DFT results

hexagonal ReIr in No. 187 was studied in r2SCAN, where its heat of formation equals -0.2 eV/atom. Within r2SCAN, monoclinic NbTe3O9 in No. 9 is found to have a heat of formation of -1.4 eV/atom. Within r2SCAN, rhombohedral Ca2Ag12Ga5 in No. 166 is found to have a heat of formation of -0.1 eV/atom. Within r²SCAN+rVV10, Sr6IrBi2 in P-62m is found to have a heat of formation of -0.7 eV/atom. Within r2SCAN, monoclinic Ba2RhAu in No. 11 is found to have a heat of formation of -0.5 eV/atom. monoclinic CaPH in No. 11 was studied in r2SCAN, where its heat of formation equals -0.9 eV/atom. Within r²SCAN+rVV10, monoclinic C8H5MnO3 in No. 14 is found to have a heat of formation of -0.3 eV/atom. monoclinic Mg2Pd3Cu2 in No. 12 was studied in r2SCAN, where its heat of formation equals -0.4 eV/atom.